DFT results

At the r²SCAN level, Mg₃P₂ in Ia-3, No. 206 (for T = 600 K) shows an ω at 50% κph accumulation of 56 1/cm and an ω at 90% κph accumulation of 136 1/cm.
At the r2SCAN+rVV10 level, a cuprite Cu₂O (110)/orthorhombic BaMgF₄ (010) junction shows an interface dipole (ID) of 0.35 eV.